Bi13O20 [I23]
functional: r2SCAN meta-GGA
crystal density: 9.17 g/cm^3
E_compound − E_competing phases: 24 meV/atom
cohesive energy per atom: 3.87 eV atom⁻¹

Sc6Co2Al [Immm], no spin
functional: r2SCAN meta-GGA
crystal density: 3.91 g/cm^3
cohesive energy per atom: 4.38 eV atom⁻¹
density of states at the Fermi energy: 0.911 per eV per atom

AlTiFe2 [Fm-3m, #225]
functional: r2SCAN meta-GGA
crystal density: 6.38 g/cm^3
E_compound − E_competing phases: 43 meV/atom
density of states at the Fermi energy: 0.78 per eV per atom

Y11OsF36 [P1]
functional: r2SCAN meta-GGA
crystal density: 5.60 g/cm^3
E_compound − E_competing phases: 85 meV/atom
cohesive energy per atom: 5.95 eV atom⁻¹

MoNb3 [Fm-3m, #225]
functional: r2SCAN meta-GGA
crystal density: 9.00 g/cm^3
E_compound − E_competing phases: 19 meV/atom
cohesive energy per atom: 6.26 eV atom⁻¹
density of states at the Fermi energy: 1.08 per eV per atom

Pb2Pd7Ti [I4/mmm, #139]
functional: r2SCAN meta-GGA
crystal density: 11.66 g/cm^3
E_compound − E_competing phases: 37 meV/atom
cohesive energy per atom: 4.31 eV atom⁻¹
density of states at the Fermi energy: 0.48 per eV per atom

Al3BeHf2 [R-3m, #166]
functional: r2SCAN meta-GGA
crystal density: 7.72 g/cm^3
E_compound − E_competing phases: -1 meV/atom
cohesive energy per atom: 5.04 eV atom⁻¹
density of states at the Fermi energy: 0.31 per eV per atom

Ni(VO)2(PO4)2·4H2O [I4/m]
functional: r2SCAN+U
crystal density: 2.91 g/cm^3
E_compound − E_competing phases: -6 meV/atom